crystal	symmetry	system	method	remark	density of states within about 0.2 eV of the Fermi level [states/eV per atom]
Ca3Pd2Au	P4/mmm, No. 123	(110) facet, t_film = 9.9 Å	PBEsol	doubtful	0.323
Sc5CN4	I4/m, No. 87	-	HISS	-	0.159